Calculations on the random-alloy phase of Ir0.25Ge0.75O2 (P42/mnm) with DFT-r2SCAN (remark: Its Ir was calculated without spin, though such an ion may have a moment. In our three tests the state with spin was the lower, so these values may be a wrong state's) yield an energy of formation of -1.56 eV/atom.

With DFT-r2SCAN, we obtain for the random-alloy phase of SrCr0.25W0.75O4 (I41/a) an energy of formation of -2.80 eV/atom.

Calculations on the random-alloy phase of Zn1.5Ni0.5P2O7 (C2/m) with r²SCAN+U yield an energy of formation of -2.23 eV/atom.

With DFT-r2SCAN, we obtain for monoclinic TiAs2O7 (C2/c) an energy of formation of -1.89 eV/atom.

Calculations on chalcopyrite Ga0.5Al0.5N with DFT-r2SCAN yield an energy of formation of -1.13 eV/atom.

Calculations on tetragonal CdSiP2 (I-42d) with DFT-r2SCAN yield an energy of formation of -0.29 eV/atom. In the lab, CdSiP2 (I-42d) shows a formation enthalpy of -108.8 kJ/mol.

With r²SCAN+rVV10, we obtain for rhombohedral La4As3 (R-3m) an energy of formation of -1.52 eV/atom.

With r²SCAN+U, we obtain for double perovskite Ba2MnWO6 an energy of formation of -2.79 eV/atom.

Calculations on LiBC (P63/mmc) with DFT-r2SCAN yield an energy of formation of -0.45 eV/atom.

With r²SCAN+rVV10, we obtain for tetragonal ordered Mg0.75Cd0.25Te (P-4m2) an energy of formation of -0.90 eV/atom.

Calculations on a random alloy of Pb0.233La0.767Te (Fm-3m) with r²SCAN+rVV10 (remark: The cell didn't keep the structure that is given, since its atoms moved up to 1.5 Å from their sites, so its values are those of a distorted form) yield an energy of formation of -1.52 eV/atom.

With r²SCAN+rVV10, we obtain for trigonal Bi4GeTe7 (P-3m1) an energy of formation of -0.23 eV/atom. Experimentally, it has a formation enthalpy of -191 kJ/mol.

With DFT-r2SCAN, we obtain for rhombohedral Sr7Hf(BO3)6 (R-3) an energy of formation of -3.13 eV/atom.

Calculations on the random-alloy phase of SnTe0.111S1.889 (P-3m1) with r²SCAN+rVV10 yield an energy of formation of -0.49 eV/atom.

Calculations on monoclinic PdSnS4 (C2/m) with r²SCAN+rVV10 yield an energy of formation of -0.40 eV/atom.

Calculations on the random-alloy phase of Pt0.746Cu0.254 (Fm-3m) with DFT-r2SCAN yield an energy of formation of -0.09 eV/atom.

Calculations on the random-alloy phase of Hf0.1Zr0.9O2 (P21/c) with DFT-r2SCAN yield an energy of formation of -3.75 eV/atom.

With DFT-r2SCAN, we obtain for the random-alloy phase of Cu2ZnSn0.125Ge0.875S4 (I-4) an energy of formation of -0.57 eV/atom.

With DFT-r2SCAN, we obtain for a random alloy of Ba1.286Sr0.714In2O5 (Ima2) an energy of formation of -2.33 eV/atom.

Calculations on tetragonal Sr3Ga2 (I4/mmm) with r²SCAN+rVV10 yield an energy of formation of -0.35 eV/atom.

With DFT-r2SCAN, we obtain for Gd2V2O7 (Fd-3m) an energy of formation of -3.18 eV/atom.

Calculations on orthorhombic Nd2Te5 (Cmcm) with r²SCAN+rVV10 yield an energy of formation of -1.31 eV/atom.

Calculations on YBiO3 (Pnma) with DFT-r2SCAN yield an energy of formation of -2.54 eV/atom.

Calculations on trigonal Ba3Sr2Au4Zn2 (P-3m1) with r²SCAN+rVV10 yield an energy of formation of -0.57 eV/atom.

Calculations on cubic Ca2TiSiO6 (Fm-3m) with DFT-r2SCAN yield an energy of formation of -3.28 eV/atom.

Calculations on rhombohedral NiGeO3 (R-3) with r²SCAN+U yield an energy of formation of -1.66 eV/atom.

Calculations on monoclinic Mo4O11 (Pc) with r²SCAN+U yield an energy of formation of -1.93 eV/atom. In the lab, Mo4O11 (phase not stated) shows a formation enthalpy of -2807 kJ/mol.

With DFT-r2SCAN, we obtain for a random alloy of La0.25Gd1.75O3 (Ia-3) an energy of formation of -3.71 eV/atom.

With r²SCAN+rVV10, we obtain for tetragonal UNBr (P4/nmm) an energy of formation of -1.83 eV/atom.

With DFT-r2SCAN, we obtain for thortveitite-type Ca2As2O7 an energy of formation of -2.27 eV/atom.

Calculations on monoclinic ZnC4N2S4O8F12 (P21/c) with r²SCAN+rVV10 yield an energy of formation of -1.33 eV/atom.

Calculations on BaSrPtGa (R3m) with r²SCAN+rVV10 yield an energy of formation of -0.69 eV/atom.